DFT results

HSE06 on r²SCAN geometries gives a Ga atom (bonded to 4 O at 1.82 to 1.87 Å) (the higher in coupling of 2 such) in amorphous InGaZnO4 (defect-free, quenched sample 7) (remark: such values missed their lab check; a learned potential made the glass; the sign means little, as η is near 1) a quadrupole coupling C_Q of ⁷¹Ga of 15.8 MHz.